Simulation summary

1. 4H-SiC in P63mc, Sc on Si's site next to vanadium (V, which isn't a vacancy) on Si's site, 4H polytype, charge -1, spin 1/2, on the quasi-cubic site of Si and the quasi-cubic site of Si, about C1 symmetry, nucleus: C with 2 Si at 1.82 to 1.83 Å, 1 V at 1.88 Å and 1 Sc at 2.12 Å, 1.88 Å from the atom with the most spin: r2SCAN on HSE06 geometries spin density integrated over the atom's Voronoi cell -0.035 electrons
2. baddeleyite-type HfO2, Se_O, charge +3, spin 1/2, on the O site with 3 Hf at a mean 2.08 Å, about C1 symmetry, nucleus: Hf with 6 O at 2.00 to 2.30 Å and 1 Se at 2.55 Å, 2.55 Å from the atom with the most spin: PBEsol on HSE06 geometries (remark: this charge is never the stable one) spin density integrated over the atom's Voronoi cell 0.005 electrons